r²SCAN predicts that Co3Pt4 [R-3m, rhombohedral] has a magnetization M of 0.00 Bohr magnetons per atom.
r²SCAN predicts that CaFeO12Si4Sr2 [C2, monoclinic] (remark: the magnetic order is undecided) has a magnetization M of 0.20 Bohr magnetons per atom.
r²SCAN predicts that Co2FeNi2 [P4/mmm, tetragonal] has a magnetization M of 1.58 Bohr magnetons per atom.
r²SCAN gives OTa3V [Cm, monoclinic] a magnetization M of 0.00 Bohr magnetons per atom.
r2SCAN+rVV10 gives Ir8NaRbSi8Sr3 [I4mm, tetragonal] a magnetization M of 0.00 Bohr magnetons per atom.
PBEsol predicts that MoN3TiV [R3, rhombohedral] has a magnetization M of 0.00 Bohr magnetons per atom.
HSE06 gives In5Al7O18 [Cm] a magnetization M of 0.00 Bohr magnetons per atom.
HSEsol predicts that BiISe2Sr4 [I4/mmm, tetragonal] has a magnetization M of 0.00 Bohr magnetons per atom.
r²SCAN gives La2OSe2 [P2_1/c, monoclinic] a magnetization M of 0.00 Bohr magnetons per atom.
r2SCAN+rVV10 gives BiPtI [P4/nmm] a magnetization M of 0.00 Bohr magnetons per atom.
r2SCAN+U gives Mg3O10W2 [C2/c, monoclinic] a magnetization M of 0.00 Bohr magnetons per atom.
r²SCAN predicts that Co3Ge2Sb [P6/mmm] has a magnetization M of 0.00 Bohr magnetons per atom.
r2SCAN+rVV10 gives Ag2GeS3 [P2_1/c, monoclinic] a magnetization M of 0.00 Bohr magnetons per atom.
r²SCAN predicts that Co2PSi3 [Pn-3m, cubic] has a magnetization M of 0.00 Bohr magnetons per atom.
r²SCAN gives C2Sr-I a magnetization M of 0.00 Bohr magnetons per atom.
r2SCANh gives N12Sc4VY7 [Cm, monoclinic] a magnetization M of 0.00 Bohr magnetons per atom.
r2SCAN+rVV10 gives CS2Ta2 [P-3c1, trigonal] a magnetization M of 0.00 Bohr magnetons per atom.
r2SCAN+rVV10 predicts that Cd7I12 [P2/m] has a magnetization M of 0.00 Bohr magnetons per atom.
BEEF-vdW predicts that NdYMg6 [P-43m] (remark: 4f moments left out) has a magnetization M of 0.00 Bohr magnetons per atom.
r2SCAN+rVV10 predicts that V18Te17 [P-6m2] has a magnetization M of 0.00 Bohr magnetons per atom.
r²SCAN gives CGe3La5 [P6_3/mcm, hexagonal] a magnetization M of 0.00 Bohr magnetons per atom.
r²SCAN predicts that AlGe2Si3Zr3 [Fdd2, orthorhombic] has a magnetization M of 0.00 Bohr magnetons per atom.
r²SCAN predicts that AgO4Rh2 [P2/m, monoclinic] has a magnetization M of 0.00 Bohr magnetons per atom.
r²SCAN gives VW12Pb [I4/mmm] a magnetization M of 0.00 Bohr magnetons per atom.
r2SCAN+rVV10 gives Cd2SSe [I4_1/amd, tetragonal] a magnetization M of 0.00 Bohr magnetons per atom.
r²SCAN predicts that Nb3Pd2Te [I4/mmm, tetragonal] has a magnetization M of 0.00 Bohr magnetons per atom.
r²SCAN gives Ba4H6Lu3NaO6 [Cmmm, orthorhombic] a magnetization M of 0.00 Bohr magnetons per atom.
r²SCAN gives NiPtW [C2/c, monoclinic] a magnetization M of 0.00 Bohr magnetons per atom.
r2SCAN+rVV10 predicts that K4PtIn2 [P-3m1] has a magnetization M of 0.00 Bohr magnetons per atom.
r²SCAN predicts that MnN2Ti [P4/nmm, tetragonal] has a magnetization M of 0.00 Bohr magnetons per atom.
r²SCAN gives O16RbSbTe3Zn4 [P2/m, monoclinic] a magnetization M of 0.00 Bohr magnetons per atom.
HSE06 predicts that Na2CaGeO4 [I-4] has a magnetization M of 0.00 Bohr magnetons per atom.